HfZrO4 (space group Pc), La_Hf–W_Hf pair, polar orthorhombic phase, Hf and Zr in alternate (001) planes, charge -2, spin 3/2, about C1 symmetry, nucleus: Hf with 7 O at 2.03 to 2.28 Å, 3.78 Å from the atom with the most spin
functional: HSE06
remark: hardly checked against measurements for such a metal; the isotropic part lacks core polarization
smallest-magnitude principal value of the ¹⁷⁷Hf hyperfine tensor: 1.49 MHz
intermediate-magnitude principal value of the ¹⁷⁷Hf hyperfine tensor: 1.77 MHz
principal component of A(¹⁷⁷Hf) with the largest absolute value: 1.95 MHz

monoclinic HfO2 (space group P21/c), Zr on Hf's site next to interstitial O, charge -1, spin 1/2, about C1 symmetry, nucleus: Hf with 7 O at 2.05 to 2.24 Å, 3.18 Å from the atom with the most spin
functional: HSE06
remark: this charge is never the stable one; the isotropic part lacks core polarization
smallest-magnitude principal value of the ¹⁷⁷Hf hyperfine tensor: -10.3 MHz
intermediate-magnitude principal value of the ¹⁷⁷Hf hyperfine tensor: -10.5 MHz
principal component of A(¹⁷⁷Hf) with the largest absolute value: -11.5 MHz